Computed values

crystal & space group & system & functional & remark & E$_{vac}$ − E$_F$ [eV] \\
\hline
orthorhombic zirconium cobalt silicide (ZrCoSi$_3$) & Cmmm, orthorhombic & (100) slab, t$_{film}$ = 7.6 Å & HSE06 & - & 4.58 \\
rhombohedral intermetallic Ni$_3$Ag$_3$Sn$_2$(11$\bar{2}$0) surface & R$\bar{3}$m, rhombohedral & t$_{film}$ = 8.7 Å & PBEsol & - & 4.61 \\
monoclinic gold tin antimonide (AuSn$_3$Sb) & P2$_1$/c, monoclinic & (100) slab, t$_{film}$ = 9.6 Å & HISS & - & 4.47 \\
monoclinic Ti$_8$C$_3$N$_2$(110) surface & C2/m, monoclinic & t$_{film}$ = 5.1 Å & r2SCAN+D3(BJ)-ATM & - & 3.44 \\
orthorhombic intermetallic AuAg(001) surface & Imma, orthorhombic & t$_{film}$ = 12.1 Å & PBEsol & - & 4.67 \\
cubic intermetallic Ti$_2$RuRh(110) surface & Fm$\bar{3}$m, cubic & t$_{film}$ = 6.5 Å & vdW-DF3-opt1 & - & 4.64 \\
tetragonal intermetallic RuNi$_2$Cu$_2$Al$_5$(110) surface & P4/mmm, tetragonal & t$_{film}$ = 8.4 Å & HSE06 & - & 4.79 \\
Y3PdAl3Si2 & - & (10-10) film, about 12 Å thick (on the ordered crystal's own axes), with Gd for the outermost Y & r2SCAN & - & 2.74 \\
ScPtAl & Pnma & (001) surface, 15.0 Å film & HSE12s+SOC & - & 3.57 \\
orthorhombic intermetallic Ta$_5$Ru(010) surface & Cmmm, orthorhombic & t$_{film}$ = 20.5 Å & r2SCAN & - & 4.80 \\
gallium aluminum selenide (GaAlSe$_3$) & - & neutral vacancy on the Ga sublattice in a sheet, 30-atom simulation cell & PBEsol & doubtful & 5.29 \\
trigonal intermetallic YScCu$_2$Ga$_2$(11$\bar{2}$0) surface & P$\bar{3}$m1, trigonal & t$_{film}$ = 8.5 Å & PBEsol & - & 4.20 \\
orthorhombic intermetallic Au$_3$In$_5$Sn(010) surface & Imm2, orthorhombic & t$_{film}$ = 13.9 Å & vdW-DF3-opt1 & - & 4.36 \\
monoclinic MoReS$_3$Se & P2/m, monoclinic & atomically thin sheet, layer count 4 & v2-sregTM & - & 4.38 \\
MgNi2In & - & (10-10) film, about 11 Å thick (on the ordered crystal's own axes), with Tl for the outermost In & r2SCAN & - & 4.46 \\
tetragonal intermetallic MgLaPt(100) surface & P4/nmm, tetragonal & t$_{film}$ = 10.5 Å & PBEsol & - & 3.26 \\
tetragonal intermetallic WMo$_9$(110) surface & P4/mmm, tetragonal & t$_{film}$ = 8.9 Å & r2SCAN+SOC & - & 4.63 \\
intermetallic V$_4$WRu & - & (110)-oriented slab, thickness ≈ 8 Å, Fe substituted for the outermost Ru & HSE06 & - & 4.77 \\
hexagonal intermetallic La$_3$Rh$_2$In$_3$(10$\bar{1}$0) surface & P$\bar{6}$2m, hexagonal & t$_{film}$ = 13.2 Å & PBEsol & - & 2.66 \\
trigonal intermetallic Ag$_4$CuIn$_3$(11$\bar{2}$0) surface & P3m1, trigonal & t$_{film}$ = 4.6 Å & HSE06 & - & 4.39 \\
orthorhombic UBN(100) surface & Cmcm, orthorhombic & t$_{film}$ = 5.3 Å & r2SCAN & - & 3.42 \\
tetragonal In$_2$SbSe(110) surface & P4/mmm, tetragonal & t$_{film}$ = 5.9 Å & PBEsol & doubtful & 4.74 \\
Sc3IrGa2Al3 & P-62m & (10-10) surface, 17.2 Å film & HSE06 & - & 3.64 \\
orthorhombic calcium platinum silicide (CaPtSi) & Pnma, orthorhombic & (010) slab, t$_{film}$ = 4.3 Å & rev-vdW-DF2 & - & 2.91 \\
tetragonal barium copper phosphide (BaCu$_2$P$_2$) & P4/nmm, tetragonal & (100) slab, t$_{film}$ = 8.5 Å & r2SCAN+D3(BJ) & - & 3.88 \\
rhombohedral intermetallic CaMgSc$_2$Zn$_4$(10$\bar{1}$0) surface & R$\bar{3}$m, rhombohedral & t$_{film}$ = 6.8 Å & r2SCAN & - & 3.38 \\
Sc2Pd2Ge3 & Cmcm & (010) surface, 8.8 Å film & HSE06 & - & 4.55 \\
tetragonal intermetallic Ti$_4$AgAl$_5$(110) surface & P4/mmm, tetragonal & t$_{film}$ = 4.0 Å & PBEsol & - & 3.95 \\
Ti2Nb & - & (001) film, about 13 Å thick, with Ta for the outermost Ti & HSE06 & - & 3.55 \\
tetragonal intermetallic Ti$_2$Ag$_3$(110) surface & P4/nmm, tetragonal & t$_{film}$ = 9.4 Å & LDA & - & 4.70 \\
ZrCo2P2 & - & (100) film, about 7 Å thick (on the ordered crystal's own axes), with Ni for the outermost Co & r2SCAN & - & 4.49 \\
orthorhombic gold silver germanide (Au$_6$Ag$_2$Ge) & Cmmm, orthorhombic & (010) slab, t$_{film}$ = 21.1 Å & PBEsol & - & 5.03 \\